At the r2SCAN with HSE06 band edges level, a substitutional iron impurity at the aluminum site in mullite-type Bi2Al4O9 (4e site at (0, 0, 0.26), most favorable growth conditions for the defect) shows an energy of defect formation with the Fermi level at the gap centre of 0.35 eV. At the HSE06+SOC level, half-Heusler TiPtSn in F-43m shows an undoped Seebeck coefficient at 600 K of 6 μV/K and an undoped Seebeck coefficient at 900 K of 17 μV/K. At the HSE06 level, substitutional yttrium in germanium-I (remark: further charges may be stable) shows a (+/−) transition level above the valence band of 0.03 eV and a (+/−) transition level below the conduction band of 0.73 eV. According to r²SCAN, trigonal Cu2GaRuO4 in P-3m1 has a calculated band-gap energy of 0.3 eV. According to r2SCAN+SOC, orthorhombic MoCrRh4 in Amm2 has a m_orb(Cr) for M ∥ [0 1 0.93] of 0.007 μB and a m_orb(Cr) for M ∥ [0 1 −0.04] of 0.013 μB. According to r2SCAN shifted to the HSE06 gap, YZr9O20 in P1 has an absorption threshold for vertical transitions at α = 10 μm⁻¹ of 6.09 eV. According to r2SCAN+SOC, tetragonal Ta2MnRh in P4/mmm has a MCA constant of 1.07 MJ/m³, a magneto-crystalline anisotropy energy E_MCA of 0.42 meV per magnetic atom, a μ₀H_a of 5.6 T, a magnetic hardness parameter of 2.40 and a theoretical limit of the magnetic energy product (BH)_max of 46 kJ/m³. At the r²SCAN level, tetragonal CuGaCl4 in P-42c shows a one-dimensional r.m.s. amplitude of vibration of copper atoms at 0 K of 0.065 Å, a one-dimensional r.m.s. amplitude of vibration of gallium atoms at 0 K of 0.050 Å and a one-dimensional r.m.s. amplitude of vibration of chlorine atoms at 0 K of 0.066 Å. At the r²SCAN level, tetragonal MgFe4Al8 in I4/mmm shows a distance to the convex hull of 15 meV per atom. At the r2SCAN with HSE06 band edges level, tungsten on the yttrium site in monoclinic YWN3 in P21/m (chemical potentials set by the host's decomposition products) shows an energy of defect formation with the Fermi level at the gap centre of 1.70 eV. At the GW (G0W0@r2SCAN) level, CuBe2GaTe4 in I-42m shows a calculated direct gap Eg^dir of 2.55 eV, a calculated band-gap energy (incl. SOC) of 1.66 eV and a calculated lowest direct bandgap including spin-orbit interaction of 2.33 eV. According to HSE06, electrons in Ga7Se10 in R32 has a maximum power factor divided by relaxation time at 300 K of 14 ×10¹⁰ W/(m K² s), a maximum power factor divided by relaxation time at 600 K of 21 ×10¹⁰ W/(m K² s) and a maximum power factor divided by relaxation time at 900 K of 25 ×10¹⁰ W/(m K² s).